First-principles data

m-HfO2, Hg_Hf, overall spin moment 1 μB when the defect charge is -3, 0 μB when it is -4, metastable arrangement when it is -4
functional: DD-r2SCAN
remark: one charge is never the lowest (negative U); one vibration describes it poorly; such barriers missed their lab check, and real ones can be far lower
classical capture barrier from the configuration-coordinate curves (electron capture at charge -3): 0.20 eV
Marcus capture barrier (electron capture at charge -3): 0.07 eV